TlMgSbBr₆ [P312], 2 GPa by DFT-HSE06 -> lattice parameter a 7.026 Å, unit-cell parameter c 6.788 Å, ρ 4.749 g/cc, avg. NN distance rNN 2.726 Å, shortest Sb–X distance (X in the first shell) 2.781 Å, distance from antimony to the furthest atom in its first coordination sphere 2.781 Å
Rb₂TeO₂F₄ [I4/m] by DD-r2SCANH -> theoretical smallest valence-to-conduction band gap at the same k-point 8.746 eV, median energy of optical excitations 19.06 eV
BaScGeF [P4/nmm], constrained to the BaScSiF lattice by DFT-r2SCAN -> second-order elastic constant C33 49.65 GPa, second-order elastic constant C44 21.05 GPa, Poisson's ratio (Hill) 0.278, polycrystalline longitudinal sound velocity 4.091 km/s, polycrystalline shear wave velocity 2.269 km/s, Debye temperature from elastic constants 256.8 K
Ga₂B₂P₃Sb [R3m], (0001)-plane biaxial strain: +4.5% by DFT-HSE06 -> theoretical band-gap energy 0.83 eV
YH3 [Pmmn] by DFT-PBEsol -> conduction-band effective mass 0.41 m₀
SrTa₇O₉ [P4/mmm] by MACE-MPA-0 (machine-learned potential) (remark: without LO-TO splitting) -> highest-frequency Γ mode without LO–TO splitting 510 cm⁻¹
Zr₂Mn [I4/mmm] by MACE-MPA-0 (machine-learned potential) -> lowest optical-branch frequency at the BZ center (negative for an imaginary mode) 107.8 cm⁻¹
Pd5Si3 [Cmmm] by r2SCAN-L (remark: doubtful: it includes the strain energy of another functional's geometry) -> formation energy per atom -0.32 eV atom⁻¹